Computed values

YNi₂Sb₂ [P4/nmm]; r2SCAN+rVV10; cell volume per atom: 19 A^3/atom